First-principles data

clean Si0.5Ge0.5(001)-2×1, band of the Si-H stretch of SiH bonded to two Ge and Si (one mode per cell) at the reacting site after the step GeH4(g) → GeH3* + H* (at the two atoms of one dimer (bare Si and bare Si)), computational cell 2.5 nm² in area | r2SCAN+rVV10 (remark: not checked against measurements; the product may have lower forms) | infrared intensity (per cell, field normal to the surface) 15 km/mol
Ru(0001) + 1/4 ML O (hcp hollows, 2×2), band of the C-H stretch of CH bonded to two C and Ru (8 modes per cell) at the reacting site after the step RuCp2 → C10H9Ru* + H* (RuCp2 dissociates at a C-H bond of a ring), computational cell 1.0 nm² in area | rev-vdW-DF2 (remark: not checked against measurements; the product may have lower forms) | infrared intensity (per cell, field normal to the surface) 5.4 km/mol
OH-terminated α-cristobalite SiO2(101) with 4.9 single Si-OH groups per nm², band of the O-H stretch of OH bonded to Hf and Ta (one mode per cell) at the reacting site after the step Ta-O-H* + HfCl4 → Ta-O-HfCl3* + HCl (earlier: TaCl5 binds at O-H and loses Cl as HCl, then H2O replaces the grafted group's Cl with OH, releasing HCl (four times)), computational cell 1.6 nm² in area | rev-vdW-DF2 (remark: not checked against measurements; the product may have lower forms) | infrared intensity (per cell, field normal to the surface) 9.6 km/mol
otherwise clean Si(001)-2×1, with its top layer of Ge, band of the Ge-H stretch of GeH bonded to Ge and two Si (one mode per cell) at the reacting site after the step SiH2* → SiH* + H* (bridging neighbouring atoms of two dimers in one row (Ge and Ge)), computational cell 2.4 nm² in area | r2SCAN+rVV10 (remark: not checked against measurements; the product may have lower forms) | infrared intensity (per cell, field normal to the surface) 16 km/mol
hydroxylated monoclinic HfO2(-111), with 2.3 terminal OH and 2.3 bridging OH per nm², band of the Hf-O stretch of O bonded to two Hf (mixed with the antisymmetric Hf-O stretch of O bonded to four Hf; one mode per cell) at the reacting site after the step O-H* + Hf(OMe)4 → O-Hf(OMe)3* + MeOH, 1.3 nm² cell | rev-vdW-DF2 (remark: not checked against measurements; the product may have lower forms) | infrared intensity (per cell, field normal to the surface) 39 km/mol
NH2/NH-terminated β-Si3N4(0001) (6.0 NH2 nm⁻², 6.0 NH nm⁻²), band of the wag of NH2 bonded to Hf and Si (one mode per cell) at the reacting site before the step N-Hf(NH2)(NEtMe)2* + NH3 → N-Hf(NH2)2(NEtMe)* + HNEtMe (earlier: Hf(NEtMe)4 binds at N-H and loses NEtMe as HNEtMe, then NH3 replaces the grafted group's NEtMe with NH2, releasing HNEtMe), computational cell 1.5 nm² in area | r2SCAN+rVV10 (remark: not checked against measurements) | infrared intensity (per cell, field normal to the surface) 39 km/mol
Ir(111), with a quarter layer of O in fcc hollows (2×2), band of the C-C stretch of CH bonded to two C, Ir and Pt (mixed with the C-C stretch of CH bonded to two C and Pt; bend of CH bonded to two C, Ir and Pt; one mode per cell) at the reacting site after the step Pt(MeCp)Me3 → C9H15Pt* + H* (Pt(MeCp)Me3 dissociates at a C-H bond of the ring's methyl), 1.0 nm² cell | GGA-PBEsol (remark: not checked against measurements; the product may have lower forms) | infrared intensity (per cell, field normal to the surface) 1.4 km/mol
amorphous InGaZnO4 with 6.9 OH per nm², band of the W-F stretch of F bonded to W (mixed with the W-O stretch of OH bonded to Ga and W; skeletal bend at W bonded to five F and two O; the 3rd highest in wavenumber of 3 such; one mode per cell) at the reacting site before the step O-WF5* + H2O → O-WF4(OH)* + HF (earlier: WF6 binds at O-H and loses F as HF), 1.2 nm² cell | GGA-PBEsol (remark: not checked against measurements; one small patch, and a learned potential made the glass) | infrared intensity (per cell, field normal to the surface) 1.1 km/mol
uncovered (110) face of molybdenum, band of the bend of SiH bonded to four Mo (2 modes per cell) at the reacting site after the step SiH2* → SiH* + H* (earlier: SiH4 dissociates at its bond to H, then the fragment gives H to the face), computational cell 1.1 nm² in area | r2SCAN+rVV10 (remark: not checked against measurements; the product may have lower forms) | infrared intensity (per cell, field normal to the surface) 0.0 km/mol
Al2O3(0001) (α phase, bare surface), band of the symmetric C-H stretch of CH3 bonded to N (2 modes per cell) at the reacting site after the step SiMe2(NMe2)2 → SiMe2(NMe2)* + NMe2*, computational cell 1.4 nm² in area | GGA-PBEsol (remark: not checked against measurements; other bonds also changed, which the equation doesn't show; the product may have lower forms; rough, from few k-points) | infrared intensity (per cell, summed over both in-plane directions) 19 km/mol